Simulation summary

Task: estimate the r²SCAN result for F interstitial at the Al₃Sc(111)/wurtzite AlN(000-1) CSL interface with N-terminated AlN (ground-state interstitial site, one solute per 1.16 nm² of interface, 4:13 surface-cell match, rotation angle 13.9°, AlN under 3.2% and 3.2% in-plane strain) (remark: not checked against measurements; an idealized interface, with no sites tried inside the AlN).
Answer: segregation energy from an interstitial site in bulk Al3Sc (negative if bound) -2.31 eV